Calculated properties

With r2SCAN+rVV10, we obtain for AuBiOSe (P4/nmm) a calculated Eg (direct) of 0.502 eV.